Compound & Space group & System & Functional & Remark & Result \\
\hline
Mg2ZrO4 & C2/m & (010) surface, 8.3 Å film & optB86b-vdW & - & computed band gap 1.9 eV \\
Co$_7$RuSi$_8$ & R3, No. 146 & neutral Si monovacancy (VSi) (site 4 of 4), 32-atom cell & DFT (r2SCAN) & doubtful: the result may have an error that comes from the set-up or the analysis & mean outward shift of the defect site's first shell of neighbours -0.013 Å \\